First-principles data

GaAlO3 [R-3] (R-3 ordered phase, 25% dissimilar pairs) was studied in PBE, where its total-energy difference E − E(ordered R3c) equals -1.407 meV per atom.
scandium aluminate (ScAlO3) [R-3] (R3 ordered phase, 64% dissimilar pairs) was studied in PBE, where its total-energy difference E − E(ordered R3c) equals 12.11 meV per atom.